compound	symmetry	theory	result
tetragonal BaLa2Mg3	#123	r2SCAN	average Ba Bader charge 0.88 e; average La Bader charge 0.64 e; average Mg Bader charge -0.72 e
orthorhombic V2Rh3Pt3	#47	r2SCAN	average V Bader charge 1.35 e; average Rh Bader charge -0.25 e; average Pt Bader charge -0.65 e
Hf5FeSb2	I4/mcm	r2SCAN	average Hf Bader charge 1.01 e; average Fe Bader charge -1.66 e; average Sb Bader charge -1.71 e
monoclinic Ba5Cd2As4O2	#12	r2SCAN+rVV10	average Ba Bader charge 1.38 e; average Cd Bader charge 0.36 e; average As Bader charge -1.17 e; average O Bader charge -1.46 e